Calculations on a film of P6$_{3}$/mmc AuSn(10$\bar{1}$0) on P$\bar{3}$m1 Ag$_{2}$F(10$\bar{1}$0) with r2SCAN+rVV10 yield a work of separation per unit area of 1.54 J/m^2, a minimum atom–atom distance between film and substrate of 2.14 Å and a ΔΦ (AuSn relative to Ag$_{2}$F) of -0.58 eV.